{"compound": "TiSn3TeSe7", "space_group": "#8", "method": "rev-vdW-DF2", "E_form [eV atom⁻¹]": -0.45}
{"compound": "Ni3Sb4", "space_group": "#12", "system": "at 7.5 GPa", "method": "MVS", "electronic density of states near the Fermi level (within about 0.2 eV) [states/eV per atom]": 0.457}
{"compound": "AlNi12Sb3", "space_group": "#123", "method": "r2SCAN", "mass density [g/cm³]": 9.365, "average nearest-neighbor distance [Å]": 2.549, "lattice parameter a [Å]": 3.662, "unit-cell parameter c [Å]": 14.50, "mean bond length between the Sb site and its 12 nearest neighbours [Å]": 2.599}
{"compound": "TiAl2BaO6", "space_group": "#148", "method": "PBEsol", "G_VRH [GPa]": 55.86, "Hill-averaged Young's modulus [GPa]": 144.7, "elastic stiffness constant C11 [GPa]": 279.0, "elastic stiffness constant C12 [GPa]": 79.99, "elastic stiffness constant C13 [GPa]": 39.62}
{"compound": "caesium lead bromide", "space_group": "#63", "system": "under uniaxial strain of +2% in the [100] direction, other dimensions fixed", "method": "PET-OMat-S (machine-learned potential)", "energy relative to the unstrained structure [meV per atom]": 1.365, "tension-positive uniaxial stress [GPa]": 0.508}
{"compound": "YLuN2", "space_group": "P-3m1", "system": "at 16 GPa", "method": "HSE06", "remark": "doubtful", "k (589 nm)": 1.021}
{"compound": "zirconium trisulphide", "space_group": "#63", "system": "at 3 GPa", "experiment": "ZrS3 (ZrSe3 type, P21/m) at ambient pressure: smallest direct gap = 2.57 eV (single crystal, E perpendicular to b, optical absorption)", "method": "r2SCAN+D3(BJ)", "computed direct gap Eg,dir [eV]": 1.094}
{"compound": "PbBi2FeO6", "space_group": "#146", "system": "R3 chemical order, 29% hetero-pairs", "method": "PBEsol", "largest local spin magnetic moment μ_spin [μB]": 1.650}